First-principles data

Q: What does r2SCAN+U give for Mn3(P2O7)2 [P1]?
A: The stiffness matrix element C11 is 113 GPa, the stiffness matrix element C12 is 41.1 GPa, the stiffness matrix element C13 is 36.1 GPa, the stiffness matrix element C22 is 130 GPa, the stiffness matrix element C23 is 31.0 GPa and the stiffness matrix element C33 is 50.4 GPa.

Task: estimate the r2SCAN result for Ca3MgRh [C2/m, #12].
Answer: stiffness matrix element C11 48.7 GPa, stiffness matrix element C12 12.9 GPa, stiffness matrix element C13 23.1 GPa, stiffness matrix element C22 55.4 GPa, stiffness matrix element C23 29.3 GPa and stiffness matrix element C33 41.8 GPa

Q: What does r2SCAN give for Gd2O15W4 [P-1, #2]?
A: The stiffness matrix element C45 is -0.1 GPa, the stiffness matrix element C46 is 5.9 GPa and the stiffness matrix element C56 is 3.7 GPa.

Task: estimate the r2SCAN result for K2Dy4Cu4S9 [C2/m].
Answer: stiffness matrix element C11 99.6 GPa, stiffness matrix element C12 42.0 GPa, stiffness matrix element C13 36.6 GPa, stiffness matrix element C22 133 GPa, stiffness matrix element C23 23.8 GPa and stiffness matrix element C33 115 GPa